Calculated properties

We ran r2SCAN+rVV10 on an O atom (bonded to H and C, and to Hf of the surface; donating an H bond to O) of intact adsorbed hexafluoroacetylacetone (enol) on clean monoclinic HfO$_{2}$(001) surface (adsorbate coverage of 0.95 per nm²) (remark: the surface is metastable, as it has a lower form; at best metastable, as a reacted form is lower; a bond of the surface opens) and found that its O-H bond distance is 1.05 Å, its O-C bond distance is 1.47 Å, its O(adsorbate)-Hf(surface) bond distance is 2.21 Å, its r(H···O) as hydrogen-bond donor is 1.54 Å and its height relative to the topmost heavy atom of the surface before adsorption is 0.6 Å. We ran r2SCAN+rVV10 on the band of the Si-N stretch of NH bonded to Hf and Si (one mode per cell) at the reacting site after the step N-H* + Hf(NEtMe)4 → N-Hf(NEtMe)3* + HNEtMe on α-cristobalite SiO$_{2}$(101) slab bearing 4.9 NH$_{2}$ per square nanometer of surface (simulation cell of 1.6 nm²) (remark: not checked against measurements; one of several forms of this termination; the product may have lower forms) and found that its surface-normal component of the infrared intensity per cell is 160 km/mol. We ran rev-vdW-DF2//r2SCAN+rVV10 on initially clean Si(111)-(2×2) adatom–rest-atom surface after adsorption of 2.6 I atoms per nm² (cell area 1.53 nm²) (remark: a rebuilt layer, which a real surface needn't reach; r2SCAN+rVV10 missed its lab check on level shifts) and found that its shift of the vacuum level from the unmodified surface, relative to the potential deep in the slab is 0.18 eV. We ran DFT-r2SCAN on an O atom (bonded to 2 In and 1 Ga; 3.26 Å from the defect) at an O vacancy with one H 5.5 Å away (charge +1; as H on metal; the missing O was bonded to 1 In and 2 Ga; the metals nearest to the vacant site are Ga at 1.8 Å, Ga at 2.1 Å, In at 2.3 Å, Ga at 2.8 Å and Ga at 3.3 Å) in amorphous In-Ga-Zn-O (In:Ga:Zn = 2:3:1) (remark: not checked against measurements; a learned potential made the glass; without the cell's charged background, about 0.2 eV higher per unit of positive charge; with the core hole its sign may differ) and found that its initial-state O 1s binding energy relative to the average for oxygen in the defect-free film is 0.10 eV and its ΔE$_{B}$(O 1s, initial state) with respect to the same site in the defect-free cell is 0.49 eV. When a Sr dopant on a Si site (SrSi) in beta-silicon nitride (1E20 defects/cm3 of charge -2, Sr shifted off its lattice site (interstitial-like, adjacent vacancy), no phonon scattering by carriers, direction-averaged) is calculated with PBEsol (partly with r2SCAN force constants) + T-matrix and Boltzmann transport (remark: the same calculation in r2SCAN missed its lab check on dopants that give free carriers; this method makes the pure crystal's conductivity far too high), the lattice thermal conductivity κ$_{L}$ at room temperature in the mass-only approximation for defect scattering is 89.5 W/(m·K). We ran TASK on Ga substituting for Hf near the a-HfO$_{2}$/a-In$_{3}$GaZn$_{2}$O$_{8}$ interface (a-HfO$_{2}$ side, 2.0 Å from interface 2, site with 7 O nearest neighbors) (remark: one site in one model; involves a charge at which the stack's own anions bond to each other; the same calculation in HSE06 missed its lab check) and found that its effective correlation energy U_eff at charge state 0 is -0.71 eV. We ran DFT-r2SCAN on a vacancy–H defect pair ($\mathrm{Va_{O}}$–$\mathrm{H_{i}}$) in ordered Hf$_{0.5}$Zr$_{0.5}$O$_{2}$ [#7] (1Hf+2Zr-coordinated O site (mean 2.11 Å), net spin polarization 0 μB in the -1 charge state and 1 μB in the -2 charge state, -1 state taken in its metastable configuration) and found that its configuration-coordinate difference ΔQ between the q = -1 and q = -2 equilibrium geometries is 2.97 amu^½ Å and its max. atomic displacement, -1/-2 is 0.22 Å. When a lone Ni atom adsorbed on Au(111) with both in-plane lattice constants expanded by 3% is calculated with transition-state theory on r2SCAN+rVV10 (remark: not checked against measurements; functionals disagree on its spin; the prefactor is assumed, and may be tenfold off), the atomic exchange rate per path, adatom with surface atom, at 25 °C is 3.5e+07 s⁻¹, the atomic exchange rate per path, adatom with surface atom, at 100 °C is 3.6e+08 s⁻¹, the atomic exchange rate per path, adatom with surface atom, at 250 °C is 5.1e+09 s⁻¹ and the atomic exchange rate per path, adatom with surface atom, at 400 °C is 2.3e+10 s⁻¹. When an O atom (bonded to 3 In and 1 Ga; 2.95 Å from the defect) at an O vacancy holding one H (charge +1; as H on metal; the missing O was bonded to 3 In and 1 Ga; nearest metals Ga at 1.8 Å, In at 2.2 Å, In at 2.5 Å, In at 2.8 Å and In at 3.6 Å) in amorphous In-Ga-Zn-O (In:Ga:Zn = 10:1:1) is calculated with DFT-r2SCAN (remark: not checked against measurements; a learned potential made the glass; the structure isn't a minimum in HSE06; without the cell's charged background, about 0.2 eV higher per unit of positive charge; with the core hole its sign may differ), the initial-state O 1s binding energy relative to the average for oxygen in the defect-free film is 0.10 eV and the ΔE$_{B}$(O 1s, initial state) with respect to the same site in the defect-free cell is 0.01 eV. We ran a mean-field microkinetic model on r2SCAN+rVV10//rev-vdW-DF2 (worse than guessing on published processes) on thermal ALD, film: Ti5Si3, starting surface: Ti5Si3(0001), mixed Si/Ti termination, pulse sequence: TiI4, SiH3CH3 (doses: 10 Pa for 2 s then 100 Pa for 10 s, with 5 s purges) (remark: this model missed its lab check; saturation is unsure, as dense layers rebuild the surface; no growth of Ti5Si3, with solid TiC favoured; that may be false, as this functional puts deposition too far uphill) and found that its net number of Si atoms deposited per unit area per cycle at 200 °C is 0.00 atoms/nm² and its net number of Ti atoms deposited per unit area per cycle at 200 °C is 0.00 atoms/nm². We ran B3LYP-D4/C-PCM on the second intermediate in the aqueous cleavage of the Ge-Ge bond of Ge(OH)-Ge at a corner of a ten-atom cage cut from germanium and capped with H, as on a (111) face (a cluster model of germanium) by HF2⁻ (3 further explicit waters, etchant at 1 mol/L, associative path; at this point: with the bond broken and a new group on the center) and found that its Ge-Ge bond distance (bond to the leaving group) is 3.881 Å, its Ge–F bond distance (new bond) is 1.847 Å and its new bond–leaving group bond angle is 172 °. When an added W atom in W5Si3 [I4/mcm] (having taken the site of one Si, which it pushed off) is calculated with PBEsol + dilute-defect thermodynamics (remark: not checked against measurements; may not be converged with the cell's size), the E$_{f}$,eff (low T, stoichiometric composition) is 5.43 eV. When the gas-phase ligand exchange Ta(CH3)3Cl2 + GeH4 → TaH(CH3)2Cl2 + GeH3CH3 is calculated with PBE0-D3(BJ)//ωB97X-D3(BJ) (remark: not checked against measurements), the enthalpy change from reactants to products at 298 K is 9.0 kJ mol⁻¹. We ran transition-state theory on PBEsol with r2SCAN+rVV10's prefactor on a single Bi adatom at a close-packed step of Ag(100) (remark: the same calculation in r2SCAN+rVV10 missed its lab check on barriers) and found that its per-path rate constant for interlayer hopping down the step at 25 °C is 1.1e-07 s⁻¹, its per-path rate constant for interlayer hopping down the step at 100 °C is 0.00079 s⁻¹, its per-path rate constant for interlayer hopping down the step at 250 °C is 20 s⁻¹ and its per-path rate constant for interlayer hopping down the step at 400 °C is 5600 s⁻¹. We ran r2SCAN ΔSCF on r2SCAN+rVV10 geometries on an O atom (in C8H10O2Ru; bonded to C; the higher in binding energy of 2 such) of the adsorbed product of the step Ru(dmbd)(CO)3 → Ru(dmbd)(CO)2* + CO* (dmbd = 2,3-dimethylbutadiene) on Pt(111)-(2×2)-O (θ = 1/4, fcc sites) (adsorbate coverage of 0.94 per nm²) (remark: not checked against measurements; the program warned about the relaxation's electronic state; the product may have lower forms) and found that its vacuum-referenced O 1s BE shift (WF of the adsorbate-free surface added) from O bound to C in Ru(DMBD)(CO)$_{3}$ vapor is -1.90 eV, its initial-state part of the O 1s shift (relative to O bonded to C in gaseous Ru(dmbd)(CO)3, after adding the adsorbate-free surface's work function) is 0.58 eV and its final-state (screening) part of the O 1s shift (relative to O bonded to C in gaseous Ru(dmbd)(CO)3, after adding the adsorbate-free surface's work function) is -2.48 eV. When Cl diffusing interstitially in titanium [#194] ((001) in-plane, fastest direction overall, Cl$_{2}$ gas at 1 bar, extrapolated from infinite dilution assuming no compound forms) is calculated with RPBE + harmonic transition-state theory on rescaled r2SCAN geometries and vibrations (remark: not checked against measurements), the log₁₀[Φ/(atoms m⁻¹ s⁻¹)] at 100 °C is 1.5, the log₁₀[Φ/(atoms m⁻¹ s⁻¹)] at 400 °C is 8.6 and the log₁₀[Φ/(atoms m⁻¹ s⁻¹)] at 800 °C is 11.9. We ran ωB97M-V/C-PCM//B3LYP-D4 with no outer waters on the substitution step from [CrO$_{2}$(OH)$_{2}$] + C$_{3}$H$_{4}$O$_{4}$ to [CrO$_{2}$(C$_{3}$H$_{3}$O$_{4}$)(OH)] + H$_{2}$O in water (ligand, in any protonation state: malonate) (remark: not checked against measurements, and ωB97M-V/SMD's mean absolute error on binding constants is 9.3 log units) and found that its decadic logarithm of K$_{eq}$ at 25 °C is -5.0. When an O atom (bonded to 4 In; 3.80 Å from the defect) at an O vacancy (charge 0; the missing O was bonded to 3 In; nearest metals In at 1.9 Å, In at 2.0 Å, In at 2.3 Å, In at 2.5 Å and In at 3.4 Å) in amorphous In2O3 is calculated with DFT-r2SCAN (remark: such values missed their lab check; a learned potential made the glass; it may ionize in a larger cell; includes a lasting rearrangement of the glass; the sign means little, as η is near 1), the C_Q (e²qQ/h) of ¹⁷O is -2.75 MHz and the quadrupolar asymmetry is 1. We ran HSE06 on r2SCAN geometries on an O atom (bonded to 1 In and 2 Ga; 3.58 Å from the defect) at an O vacancy holding one H (charge -1; as H on metal; the missing O was bonded to 1 In and 2 Ga; nearest metals Ga at 1.7 Å, Ga at 1.8 Å, In at 2.4 Å, Zn at 2.8 Å and Zn at 3.2 Å) in amorphous form of InGaZnO$_{4}$ (remark: such values missed their lab check; a learned potential made the glass; metals trap two of the electrons, and in HSE06 such forms are almost never as stable as charge +1) and found that its C_Q (e²qQ/h) of ¹⁷O is 6.03 MHz. We ran HSE06 ΔSCF on r2SCAN+rVV10 geometries on a surface As atom (bonded to 2 Ga, and to O of the adsorbate; 1.2 Å above the adsorbate-free surface's top heavy atom) beside intact adsorbed O2 on bare GaAs(110) surface (adsorbate coverage of 0.74 per nm²) (remark: its lab check passed, but had no case like this; a bond of the surface opens) and found that its As 3d5/2 core-level shift with respect to the substrate line is 0.79 eV. We ran RPBE at r2SCAN's lattice on interstitial H in alpha-SnO [P4/nmm] (charge +1, C1 but nearly Cs symmetry) (remark: the structure may be metastable in r2SCAN) and found that its d(H–O) at the defect is 0.992 Å. We ran DFT-r2SCAN on an O atom (bonded to 3 In; 2.96 Å from the defect) at an O vacancy holding one H (charge +1; as H on metal; the missing O was bonded to 3 In; nearest metals In at 1.7 Å, In at 2.0 Å, In at 3.3 Å, Zn at 3.5 Å and In at 3.6 Å) in amorphous InZnO_x (In/Zn = 2/1) (remark: not checked against measurements; a learned potential made the glass; includes a lasting rearrangement of the glass; without the cell's charged background, about 0.2 eV higher per unit of positive charge; with the core hole its sign may differ) and found that its initial-state O 1s binding energy relative to the average for oxygen in the defect-free film is 0.34 eV and its ΔE$_{B}$(O 1s, initial state) with respect to the same site in the defect-free cell is 0.23 eV. We ran DFT-r2SCAN on an O atom (bonded to 3 Ga; 2.83 Å from the defect) (the lower in coupling of 2 such) at an O vacancy holding one H (charge -1; as H on metal; the missing O was bonded to 2 Ga and 1 Zn; nearest metals Ga at 1.6 Å, Ga at 1.6 Å, Zn at 2.3 Å, Ga at 2.9 Å and Ga at 3.1 Å) in amorphous GaZnO_x (Ga/Zn = 5/1) (remark: such values missed their lab check; a learned potential made the glass; metals trap two of the electrons) and found that its C_Q (e²qQ/h) of ¹⁷O is 5.68 MHz and its quadrupolar asymmetry is 0.27. When the reaction Ru(acac)2(CO)2* → Ru(acac)2(CO)* + CO* on Al-terminated RuAl(100) precovered with 1.9 CH3CH(CH2)CH3 per nm² (1.61 nm² cell, acac: acetylacetonate) is calculated with optB88-vdW//rev-vdW-DF2 (remark: the same calculation in rev-vdW-DF2 missed its lab check on clean surfaces' barriers; it binds differently on the clean surface), the change in transition-state energy from the clean surface, with both energies relative to the gas is -1.47 eV. When a recoiling Se atom in WSe2 (2H polytype, bonded to 3 W, 150-atom cell at 0 K, at r2SCAN+rVV10's lattice, kicked along [-1 0.04 0.96 0.42], 4° from pointing at a bonded neighbour, on a line that passes 0.2 Å from the W atom 2.5 Å ahead) is calculated with r2SCAN molecular dynamics, the maximum PKA displacement at a recoil energy of 32.6 eV is 2.34 Å and the maximum PKA displacement at a recoil energy of 35.7 eV is 2.49 Å. When W(CH2)(CH3)5 adsorbed on W(110) is calculated with rev-vdW-DF2 (remark: this method missed its lab check; some starts fell apart, so it may be short-lived), the formation energy relative to W(s), CH$_{4}$(g) and H$_{2}$(g) is 3.90 eV. We ran DFT (LDA) on the polar Pca2₁ phase of Hf$_{0.5}$Zr$_{0.5}$O$_{2}$ with 6.25 cat.% Al and 6.25 cat.% Ta ((001) layer strained biaxially by 0%, random alloy modelled by a single Hf$_{14}$Zr$_{14}$Al$_{2}$Ta$_{2}$O$_{64}$ SQS, no domain walls, long axis as 1 and polarization direction as 3, fluorite taken as the nonpolar reference) (remark: not checked against measurements) and found that its d33,f (clamped film, out-of-plane) is -4.31 pm/V. When a Pt interstitial defect ($\mathrm{Pt_{i}}$) in 4H-silicon carbide [#186] (4H polytype, charge -2, atom: Pt with 3 C at 2.03 to 2.38 Å and 5 Si at 2.15 to 2.57 Å, part of the defect) is calculated with PBEsol ΔSCF on r2SCAN geometries (remark: such values missed their lab check, which had only other elements), the Pt 4f core-level binding energy shift relative to interstitial Pt in charge state 0 is -1.26 eV. When a single chromium adatom on a bare AlN(10$\bar{1}$0) surface is calculated with DFT-PBEsol (remark: the same calculation in r2SCAN+rVV10 missed its lab check on barriers; assumes that the spin changes freely along the path), the adatom migration barrier for hopping in the most favorable direction is 0.214 eV and the surface migration energy by the hopping mechanism, second easiest direction is 1.219 eV. When aqueous acid attack by H$_{3}$O⁺ on cluster-modeled InAs (In(OH)$_{2}$(H$_{2}$O)-AsH$_{2}$) with hydrolytic In-As bond rupture (1 M etchant, no further explicit water, hydrolysis) is calculated with LC-ωPBE-D3(BJ)/SMD//B3LYP-D4 (remark: this method missed its lab check; the metal has fewer neighbors than in many solids, so may react far more easily than its film; the metal may hold too few waters; with so few waters the barrier may be far off; ωB97M-V's barriers on metals are below measured ones), the Gibbs free energy barrier at 25 °C (largest rise from the reactants or any preceding minimum) is 104.5 kJ mol⁻¹ and the log10 of the Eyring rate constant per bond (s⁻¹) at 25 °C and 1 M etchant is -5.5. When wurtzite Zn$_{0.67}$Mg$_{0.33}$O doped with Ga (8.33% of cation sites), charge-compensated by cation vacancies (4.17% of cation sites) (zero stress, one Zn$_{26}$Mg$_{16}$Ga$_{4}$O$_{48}$ special quasirandom structure (SQS)) is calculated with DFT (LDA) (remark: not checked against measurements), the lattice constant a is 3.212 Å and the lattice constant c is 5.051 Å. We ran optB86b-vdW on a bilayer of BiTeI (Te-Bi-I from the bottom) in AbC AcB stacking (anion positions in capital letters, lowest atomic plane first) (remark: not checked against measurements) and found that its electrostatic potential of the top vacuum region relative to the bottom one is -763.7 mV, its interlayer shear frequency ω$_{S}$ in the rigid-layer model is 11.2 1/cm and its interlayer breathing mode frequency in the rigid-layer approximation is 21.7 1/cm.